Mg₄RbSb₃ (P4/mmm) was studied in DFT-r2SCAN, where its formation energy from the elements equals -0.6 eV/atom.
Within GAM, Al₇As₄P₃ (R3m) (remark: doubtful: it includes the strain energy of another functional's geometry) is found to have a formation energy from the elements of 0.1 eV/atom.
Br₄Fr₂ISb (I4mm) was studied in DFT-PBEsol, where its formation energy from the elements equals -1.3 eV/atom.
TiIrPtCo (Pmmm) was studied in DFT-HSE06, where its formation energy from the elements equals -0.6 eV/atom.